amorphous In-Ga-Zn oxide (In:Ga:Zn = 1:1:4), O atom (neighbours Ga at 1.85 Å (which has 3 O), Ga at 1.86 Å (4 O), Zn at 2.01 Å (4 O); 3.22 Å from the defect) at an O vacancy holding one H (charge 0; as H on metal; the missing O was bonded to 1 Ga and 2 Zn; nearest metals Ga at 1.8 Å, Zn at 1.9 Å, Zn at 2.1 Å, Zn at 3.2 Å and Zn at 3.2 Å) by r²SCAN (remark: not checked against measurements; a learned potential made the glass; this form is never the stable one in HSE06) => contact hyperfine parameter for O-17 -44.9 MHz, ¹⁷O HFC tensor principal value of least magnitude -30.2 MHz, ¹⁷O hyperfine principal value (intermediate in magnitude) -30.4 MHz, ¹⁷O HFC tensor principal value of greatest magnitude -74.0 MHz
InGaZnO4 (amorphous, quench rate = 270 K/ps), O atom (neighbours Ga at 1.89 Å (which has 4 O), In at 2.22 Å (5 O), In at 2.22 Å (6 O), In at 2.27 Å (5 O); 2.71 Å from the defect) at an O vacancy (charge +1; the missing O was bonded to 2 In and 2 Zn; nearest metals Zn at 1.8 Å, In at 2.0 Å, Zn at 2.1 Å, In at 2.4 Å and Ga at 3.4 Å) by r²SCAN (remark: not checked against measurements; a learned potential made the glass; it may ionize in a larger cell; this form is never the stable one in HSE06) => contact hyperfine parameter for O-17 -61.2 MHz, ¹⁷O HFC tensor principal value of least magnitude -53.9 MHz, ¹⁷O hyperfine principal value (intermediate in magnitude) -54.2 MHz, ¹⁷O HFC tensor principal value of greatest magnitude -75.4 MHz
a-InZnO (In:Zn = 1:3), O atom (neighbours Zn at 1.98 Å (which has 4 O), Zn at 2.07 Å (5 O), Zn at 2.08 Å (4 O), In at 2.22 Å (5 O); H at 2.21 Å; 2.21 Å from the defect) at interstitial H (charge 0; as H on metal; nearest metals Zn at 1.7 Å, Zn at 2.0 Å, Zn at 2.2 Å, Zn at 2.7 Å and Zn at 2.8 Å) by r²SCAN (remark: a learned potential made the glass; the structure isn't a minimum in HSE06; this form is never the stable one in HSE06) => contact hyperfine parameter for O-17 -62.0 MHz, ¹⁷O HFC tensor principal value of least magnitude -34.0 MHz, ¹⁷O hyperfine principal value (intermediate in magnitude) -34.0 MHz, ¹⁷O HFC tensor principal value of greatest magnitude -118 MHz
amorphous Ga-Zn oxide (Ga:Zn = 1:5), O atom (neighbours Ga at 1.87 Å (which has 4 O), Zn at 1.93 Å (3 O), Zn at 2.00 Å (3 O), Zn at 2.11 Å (4 O); 2.87 Å from the defect) at an O vacancy (charge +1; the missing O was bonded to 4 Zn; nearest metals Zn at 1.8 Å, Zn at 2.1 Å, Zn at 2.3 Å, Zn at 2.5 Å and Zn at 3.4 Å) by LAK on r2SCAN geometries (remark: not checked against measurements; a learned potential made the glass; this form is never the stable one in HSE06) => contact hyperfine parameter for O-17 -76.0 MHz, ¹⁷O HFC tensor principal value of least magnitude -66.0 MHz, ¹⁷O hyperfine principal value (intermediate in magnitude) -66.0 MHz, ¹⁷O HFC tensor principal value of greatest magnitude -96.0 MHz
a-InGaO (In:Ga = 2:1), O atom (neighbours Ga at 1.82 Å (which has 3 O), In at 2.12 Å (5 O), In at 2.21 Å (6 O); 3.5 Å from the defect) at an O vacancy (charge +1; the missing O was bonded to 1 In and 2 Ga; nearest metals Ga at 2.1 Å, Ga at 2.5 Å, In at 2.6 Å, In at 3.3 Å and Ga at 3.3 Å) by HSE06 on r2SCAN geometries (remark: not checked against measurements; a learned potential made the glass; it may ionize in a larger cell; this form is never the stable one in HSE06) => contact hyperfine parameter for O-17 -32.6 MHz, ¹⁷O HFC tensor principal value of least magnitude -24.4 MHz, ¹⁷O hyperfine principal value (intermediate in magnitude) -24.9 MHz, ¹⁷O HFC tensor principal value of greatest magnitude -48.5 MHz
Ga2O3 (amorphous), O atom (neighbours Ga at 1.78 Å (which has 4 O), Ga at 1.89 Å (4 O), Ga at 1.91 Å (4 O); 2.06 Å from the defect) at an O vacancy (charge +1; the missing O was bonded to 3 Ga; nearest metals Ga at 1.7 Å, Ga at 1.7 Å, Ga at 2.5 Å, Ga at 3.1 Å and Ga at 3.1 Å) by LAK on r2SCAN geometries (remark: not checked against measurements; a learned potential made the glass; this form is never the stable one in HSE06) => contact hyperfine parameter for O-17 -66.4 MHz, ¹⁷O HFC tensor principal value of least magnitude -56.3 MHz, ¹⁷O hyperfine principal value (intermediate in magnitude) -56.7 MHz, ¹⁷O HFC tensor principal value of greatest magnitude -86.1 MHz
non-crystalline In–Ga–Zn oxide with [In]:[Ga]:[Zn] = 3:1:2, O atom (neighbours Ga at 1.86 Å (which has 4 O), Zn at 2.06 Å (4 O), In at 2.12 Å (3 O), In at 2.38 Å (6 O); 4.01 Å from the defect) at an O vacancy holding one H (charge 0; as H on metal; the missing O was bonded to 3 In; nearest metals In at 2.0 Å, In at 2.2 Å, In at 2.4 Å, Zn at 3.4 Å and Zn at 3.5 Å) by r²SCAN (remark: not checked against measurements; a learned potential made the glass; it may ionize in a larger cell; this form is never the stable one in HSE06) => contact hyperfine parameter for O-17 -109 MHz, ¹⁷O HFC tensor principal value of least magnitude -99.0 MHz, ¹⁷O hyperfine principal value (intermediate in magnitude) -99.0 MHz, ¹⁷O HFC tensor principal value of greatest magnitude -129 MHz
a-InZnO (In:Zn = 2:1), O atom (neighbours Zn at 1.98 Å (which has 5 O), Zn at 2.02 Å (4 O), In at 2.14 Å (5 O); 2.31 Å from the defect) at interstitial H (charge 0; as H on metal; nearest metals Zn at 1.7 Å, Zn at 2.4 Å, In at 2.8 Å, In at 3.1 Å and Zn at 3.2 Å) by r²SCAN (remark: a learned potential made the glass; the structure isn't a minimum in HSE06; this form is never the stable one in HSE06) => contact hyperfine parameter for O-17 -57.0 MHz, ¹⁷O HFC tensor principal value of least magnitude -30.0 MHz, ¹⁷O hyperfine principal value (intermediate in magnitude) -30.0 MHz, ¹⁷O HFC tensor principal value of greatest magnitude -110 MHz
non-crystalline In–Ga–Zn oxide with [In]:[Ga]:[Zn] = 2:1:2, O atom (neighbours Zn at 1.99 Å (which has 4 O), In at 2.10 Å (5 O), In at 2.17 Å (6 O), In at 2.18 Å (5 O); 2.84 Å from the defect) at an O vacancy (charge +1; the missing O was bonded to 2 In and 1 Zn; nearest metals In at 2.0 Å, In at 2.1 Å, Zn at 2.3 Å, Zn at 2.9 Å and Ga at 3.6 Å) by LAK on r2SCAN geometries (remark: not checked against measurements; a learned potential made the glass; it may ionize in a larger cell; this form is never the stable one in HSE06) => contact hyperfine parameter for O-17 -66.0 MHz, ¹⁷O HFC tensor principal value of least magnitude -58.6 MHz, ¹⁷O hyperfine principal value (intermediate in magnitude) -58.8 MHz, ¹⁷O HFC tensor principal value of greatest magnitude -80.5 MHz
a-InGaO (In:Ga = 3:1), O atom (neighbours Ga at 1.84 Å (which has 4 O), In at 2.17 Å (5 O), In at 2.25 Å (5 O), In at 2.42 Å (5 O); 3.09 Å from the defect) at an O vacancy (charge +1; the missing O was bonded to 4 In; nearest metals In at 2.0 Å, In at 2.2 Å, In at 2.3 Å, In at 3.0 Å and Ga at 3.2 Å) by LAK on r2SCAN geometries (remark: not checked against measurements; a learned potential made the glass; it may ionize in a larger cell; this form is never the stable one in HSE06) => contact hyperfine parameter for O-17 -82.0 MHz, ¹⁷O HFC tensor principal value of least magnitude -73.0 MHz, ¹⁷O hyperfine principal value (intermediate in magnitude) -74.0 MHz, ¹⁷O HFC tensor principal value of greatest magnitude -100 MHz
non-crystalline In–Ga–Zn oxide with [In]:[Ga]:[Zn] = 2:1:3, O atom (neighbours In at 2.13 Å (which has 5 O), In at 2.16 Å (6 O), In at 2.20 Å (4 O), In at 2.32 Å (5 O); 3.13 Å from the defect) at an O vacancy (charge +1; the missing O was bonded to 3 In and 1 Zn; nearest metals Zn at 1.9 Å, In at 2.1 Å, In at 2.6 Å, In at 2.6 Å and In at 3.2 Å) by r²SCAN (remark: not checked against measurements; a learned potential made the glass; it may ionize in a larger cell; this form is never the stable one in HSE06) => contact hyperfine parameter for O-17 -59.2 MHz, ¹⁷O HFC tensor principal value of least magnitude -49.6 MHz, ¹⁷O hyperfine principal value (intermediate in magnitude) -49.7 MHz, ¹⁷O HFC tensor principal value of greatest magnitude -78.3 MHz
non-crystalline In–Ga–Zn oxide with [In]:[Ga]:[Zn] = 4:1:1, O atom (neighbours Ga at 1.86 Å (which has 4 O), Zn at 2.14 Å (5 O), In at 2.24 Å (5 O), In at 2.27 Å (5 O); 3.03 Å from the defect) at an O vacancy (charge +1; the missing O was bonded to 3 In; nearest metals In at 1.8 Å, In at 2.3 Å, In at 2.7 Å, In at 3.8 Å and In at 3.9 Å) by HSE06 on r2SCAN geometries (remark: not checked against measurements; a learned potential made the glass; it may ionize in a larger cell; this form is never the stable one in HSE06) => contact hyperfine parameter for O-17 -91.0 MHz, ¹⁷O HFC tensor principal value of least magnitude -79.0 MHz, ¹⁷O hyperfine principal value (intermediate in magnitude) -80.0 MHz, ¹⁷O HFC tensor principal value of greatest magnitude -115 MHz
non-crystalline In–Ga–Zn oxide with [In]:[Ga]:[Zn] = 3:1:1, O atom (neighbours Ga at 1.88 Å (which has 5 O), Zn at 1.98 Å (4 O), In at 2.22 Å (4 O), In at 2.49 Å (6 O); 3.49 Å from the defect) at an O vacancy (charge +1; the missing O was bonded to 4 In; nearest metals In at 2.2 Å, In at 2.2 Å, In at 2.3 Å, In at 2.3 Å and Ga at 3.8 Å) by LAK on r2SCAN geometries (remark: not checked against measurements; a learned potential made the glass; it may ionize in a larger cell; this form is never the stable one in HSE06) => contact hyperfine parameter for O-17 -33.9 MHz, ¹⁷O HFC tensor principal value of least magnitude -26.3 MHz, ¹⁷O hyperfine principal value (intermediate in magnitude) -26.5 MHz, ¹⁷O HFC tensor principal value of greatest magnitude -48.9 MHz
non-crystalline In–Ga–Zn oxide with [In]:[Ga]:[Zn] = 5:1:3, O atom (neighbours Ga at 1.80 Å (which has 4 O), In at 2.16 Å (5 O), In at 2.18 Å (6 O); 3.27 Å from the defect) at an O vacancy (charge +1; the missing O was bonded to 3 In and 1 Zn; nearest metals Zn at 1.9 Å, In at 2.1 Å, In at 2.2 Å, In at 2.8 Å and Zn at 3.0 Å) by r²SCAN (remark: not checked against measurements; a learned potential made the glass; it may ionize in a larger cell; this form is never the stable one in HSE06) => contact hyperfine parameter for O-17 -60.8 MHz, ¹⁷O HFC tensor principal value of least magnitude -53.9 MHz, ¹⁷O hyperfine principal value (intermediate in magnitude) -54.0 MHz, ¹⁷O HFC tensor principal value of greatest magnitude -74.6 MHz
a-InGaO (In:Ga = 1:1), O atom (neighbours In at 2.14 Å (which has 6 O), In at 2.16 Å (4 O), In at 2.21 Å (5 O); 2.85 Å from the defect) at an O vacancy (charge +1; the missing O was bonded to 2 In and 1 Ga; nearest metals In at 2.1 Å, In at 2.3 Å, Ga at 3.3 Å, In at 3.4 Å and In at 3.6 Å) by LAK on r2SCAN geometries (remark: not checked against measurements; a learned potential made the glass; it may ionize in a larger cell; this form is never the stable one in HSE06) => contact hyperfine parameter for O-17 -62.6 MHz, ¹⁷O HFC tensor principal value of least magnitude -53.4 MHz, ¹⁷O hyperfine principal value (intermediate in magnitude) -53.6 MHz, ¹⁷O HFC tensor principal value of greatest magnitude -80.8 MHz
non-crystalline In–Ga–Zn oxide with [In]:[Ga]:[Zn] = 1:3:2, O atom (neighbours Ga at 1.97 Å (which has 5 O), Ga at 2.01 Å (4 O), Zn at 2.03 Å (5 O), In at 2.14 Å (6 O); 2.66 Å from the defect) at an O vacancy (charge +1; the missing O was bonded to 1 In and 2 Ga; nearest metals Ga at 1.8 Å, Ga at 1.8 Å, In at 2.5 Å, Ga at 3.0 Å and Zn at 3.2 Å) by r²SCAN (remark: not checked against measurements; a learned potential made the glass; this form is never the stable one in HSE06) => contact hyperfine parameter for O-17 -34.6 MHz, ¹⁷O HFC tensor principal value of least magnitude -24.7 MHz, ¹⁷O hyperfine principal value (intermediate in magnitude) -24.8 MHz, ¹⁷O HFC tensor principal value of greatest magnitude -54.2 MHz